First-principles data

| crystal | space group | case | functional | result |
|---|---|---|---|---|
| orthorhombic aluminium niobate | Cmmm, no. 65 | +2.4% equibiaxial strain in (010), other strain components zero | GGA-PBE | frequency of the lowest Γ-point optical mode (negative values denote imaginary frequencies) -126.9 1/cm; ε_∞ (isotropic average) 5.249; long-wavelength index of refraction (isotropic average) 2.291 |
| orthorhombic FeNb2O7Rb | Pmc21, no. 26 | - | PBE+U | cell volume per atom 13.9 A^3/atom |